- YRb2CsI6 (space group R3): r2SCAN+rVV10 Vzz at the Cs nucleus 3.73 ×10²¹ V/m², asymmetry parameter of the electric field gradient at Cs 0.00, Cs NQCC (absolute value) 0.309 MHz, highest-frequency Cs NQR line 0.066 MHz, Vzz at the Y nucleus -0.21 ×10²¹ V/m², asymmetry parameter of the electric field gradient at Y 0.00
- Y4CTe2Se (space group P2/m): r2SCAN Vzz at the C nucleus -0.45 ×10²¹ V/m², asymmetry parameter of the electric field gradient at C 0.05, Vzz at the Se nucleus -3.13 ×10²¹ V/m², asymmetry parameter of the electric field gradient at Se 0.86
- Na2CaCuF6 (space group P21/c): r2SCAN+U Vzz at the Na nucleus 1.03 ×10²¹ V/m², asymmetry parameter of the electric field gradient at Na 0.71, Na NQCC (absolute value) 2.58 MHz, highest-frequency Na NQR line 1.40 MHz, Vzz at the Ca nucleus -2.19 ×10²¹ V/m², asymmetry parameter of the electric field gradient at Ca 0.85
- Ti4C2BiAs (space group P-6m2): r2SCAN Vzz at the C nucleus 0.22 ×10²¹ V/m², asymmetry parameter of the electric field gradient at C 0.00, Vzz at the Bi nucleus -63.0 ×10²¹ V/m², asymmetry parameter of the electric field gradient at Bi 0.00, Bi NQCC (absolute value) 643 MHz, highest-frequency Bi NQR line 107 MHz
- Ga3Sc4Si (space group Pmm2): r2SCAN Vzz at the Si nucleus -1.58 ×10²¹ V/m², asymmetry parameter of the electric field gradient at Si 0.61
- ThRb3Cl7 (space group Cm): r2SCAN+rVV10 Vzz at the Th nucleus 8.70 ×10²¹ V/m², asymmetry parameter of the electric field gradient at Th 0.98, Th NQCC (absolute value) 654 MHz, highest-frequency Th NQR line 174 MHz
- NiMg30SrO32 (space group P4/mmm): r2SCAN+U Vzz at the Sr nucleus -0.036 ×10²¹ V/m², asymmetry parameter of the electric field gradient at Sr 0.00, Sr NQCC (absolute value) 0.268 MHz, highest-frequency Sr NQR line 0.045 MHz, Vzz at the Ni nucleus 1.67 ×10²¹ V/m², asymmetry parameter of the electric field gradient at Ni 0.00
- Ti2CTe (space group P63/mmc): r2SCAN Vzz at the Te nucleus 1.38 ×10²¹ V/m², asymmetry parameter of the electric field gradient at Te 0.00